DFT results

A neutral P interstitial in P (Cmce) (24-atom cell) was studied in LDA, where its N(E) within ~0.4 eV of EF equals 0.213 states/eV per atom.
ScTiN2 (P4/mmm) was studied in optB88-vdW, where its N(E) within ~0.4 eV of EF equals 0.304 states/eV per atom.
Hf3ZrTeS4Se3 (Cm) was studied in r2SCAN+D3(BJ) (remark: doubtful), where its N(E) within ~0.4 eV of EF equals 0.064 states/eV per atom.
Within revPBE, monoclinic MoReS3Se (Pm) is found to have a N(E) within ~0.4 eV of EF of 0.413 states/eV per atom.